{"formula": "β-SiC", "case": "B-B pair (B_{C}–B_{C}), 3C polytype, charge -1, spin 1/2, about C2v symmetry, nucleus: Si with 2 C at 1.88 Å and 2 B at 1.96 to 1.97 Å, 1.96 Å from the atom with the most spin", "xc": "r2SCAN on HSE06 geometries", "net spin within the atom's Voronoi cell [electrons]": 0.100}
{"formula": "diamond cubic Si", "sg": "Fd-3m", "case": "Bi on Si's site next to Se on Si's site, charge 0, spin 1/2, about C3v symmetry, nucleus: Si with 4 Si at 2.36 Å, 4.45 Å from the atom with the most spin, mean of 3 alike", "xc": "r2SCAN on HSE06 geometries", "remark": "probably depends on the cell's size", "net spin within the atom's Voronoi cell [electrons]": 0.001}
{"formula": "diamond (C)", "case": "vanadium on a lattice site, charge 0, spin 1/2, about D2d symmetry, nucleus: C with 4 C at 1.50 to 1.56 Å, 2.58 Å from the atom with the most spin, mean of 8 alike", "xc": "r2SCAN on HSE06 geometries", "net spin within the atom's Voronoi cell [electrons]": 0.013}
{"formula": "zinc-blende InP", "case": "P-N pair (P_{In}–N_{P}), charge +1, spin 1/2, about C3v symmetry, nucleus: In with 4 P at 2.54 to 2.61 Å, 7.05 Å from the atom with the most spin, mean of 3 alike", "xc": "r2SCAN on HSE06 geometries", "remark": "this charge is never the stable one", "net spin within the atom's Voronoi cell [electrons]": 0.004}
{"formula": "m-ZrO2", "case": "F-Nb pair (F_{i}–Nb_{Zr}), charge +1, spin 1/2, about C1 symmetry, nucleus: Nb with 7 O at 1.91 to 2.33 Å, part of the defect, 3.91 Å from the atom with the most spin", "xc": "DD-PBE0 on HSE06 geometries", "remark": "a lower, rearranged state exists", "net spin within the atom's Voronoi cell [electrons]": 0.000}
{"formula": "ferroelectric orthorhombic HfO2", "case": "Y-F pair (Y_{Hf}–F_{O}), charge -1, spin 1/2, on the O site with 3 Hf at a mean 2.10 Å, about C1 symmetry, nucleus: Hf with 7 O at 2.06 to 2.22 Å, 3.38 Å from the atom with the most spin", "xc": "PBEsol on HSE06 geometries", "remark": "this charge is never the stable one; the electron may be partly the host's own", "net spin within the atom's Voronoi cell [electrons]": 0.025}
{"formula": "HfZrO4", "sg": "Pc", "case": "W atom occupying a Hf lattice site, polar orthorhombic phase, Hf and Zr in alternate (001) planes, charge -2, spin 1, about C1 symmetry, nucleus: Hf with 7 O at 2.06 to 2.24 Å, 3.29 Å from the atom with the most spin", "xc": "DD-PBE0 on HSE06 geometries", "remark": "this charge is never the stable one", "net spin within the atom's Voronoi cell [electrons]": 0.022}
{"formula": "α-quartz SiO2", "sg": "P3221", "case": "Hf-Al pair (Hf_{Si}–Al_{Si}), charge 0, spin 1/2, about C1 symmetry, nucleus: Si with 4 O at 1.60 to 1.62 Å, 4.75 Å from the atom with the most spin", "xc": "hybrid DFT (HSE06)", "remark": "HSE06, which gave the structure, may spread the hole too far", "net spin within the atom's Voronoi cell [electrons]": 0.000}
{"formula": "rutile SnO2", "case": "In-Ga pair (In_{Sn}–Ga_{Sn}), charge -1, spin 1/2, about Cs symmetry, nucleus: Sn with 6 O at 2.02 to 2.10 Å, 3.77 Å from the atom with the most spin", "xc": "hybrid DFT (HSE06)", "net spin within the atom's Voronoi cell [electrons]": 0.000}
{"formula": "rutile TiO2", "sg": "P42/mnm", "case": "F on O's site next to F on O's site, charge +1, spin 1/2, about C1 symmetry, nucleus: F with 3 Ti at 2.12 to 2.14 Å, part of the defect, 4.06 Å from the atom with the most spin", "xc": "r2SCAN on HSE06 geometries", "remark": "this charge is never the stable one", "net spin within the atom's Voronoi cell [electrons]": 0.000}
{"formula": "zinc-blende GaP", "sg": "F-43m", "case": "P on Ga's site, charge -1, spin 1/2, about C3v symmetry, nucleus: Ga with 4 P at 2.35 to 2.36 Å, 6.93 Å from the atom with the most spin, mean of 3 alike", "xc": "DD-PBE0 on HSE06 geometries", "net spin within the atom's Voronoi cell [electrons]": 0.004}
{"formula": "zinc-blende GaAs", "sg": "F-43m", "case": "B on Ga's site next to a vacancy of Ga, charge -2, spin 1/2, about Cs symmetry, nucleus: Ga with 4 As at 2.45 to 2.49 Å, 6.1 Å from the atom with the most spin, mean of 2 alike", "xc": "hybrid DFT (HSE06)", "net spin within the atom's Voronoi cell [electrons]": 0.017, "PAW-sphere s spin population of the atom [electrons]": 0.003, "PAW-sphere p spin population of the atom [electrons]": 0.012, "d contribution to the site's PAW-sphere spin magnetisation [electrons]": 0.001}